Simulation summary

PBEsol gives TaZnBi [I4/mmm] a lowest zone-center optical phonon frequency (negative if imaginary) of 69.48 cm^-1. BEEF-vdW predicts that γ-gallium monoselenide [R3m, #160] (+1.6% uniaxial strain parallel to [11-20]) has an elastic strain energy of 1.495 meV per atom and a stress along the uniaxial loading direction (positive for tension) of 1.135 GPa. MEAM (force field) gives Co4MnFe3 [Im-3m, #229] a compression modulus of 207 GPa. HSE06 predicts that ScAl2 [P6/mmm, #191] has a V/N of 18.2 A^3/atom. PBEsol predicts that ditungsten nitride [P63/mmc, #194] has a ρ × λ parallel to the c axis of 7.286 10⁻¹⁶ Ω m². PBEsol+U predicts that NdSeF [Cmme, #67] (using the NdTeF cell parameters) has a calculated E_gap of 1.01 eV. mBEEF gives Mo3Cu2 [I4/mmm] a V/N of 14.0 A^3/atom. AM05 gives BaGeSi [P-6m2] an average DOS within approximately ±0.2 eV of the Fermi level of 0.555 states/eV per atom. revTPSS gives CdAl2Te4 [P-42m, #111] a calculated minimum direct band gap of 1.706 eV. HSE06 gives antiperovskite Ca3SnO [Pm-3m] a calculated minimum direct band gap of 0.437 eV. mBJ predicts that Mg3ZnO4 [Cmmm, #65] has a calculated E_gap of 5.31 eV. r2SCAN gives RbCu2VS4 [Ama2, #40] (+6.75% [100]/[010] shear strain) a lowest zone-center optical phonon frequency (negative if imaginary) of 49.77 cm^-1.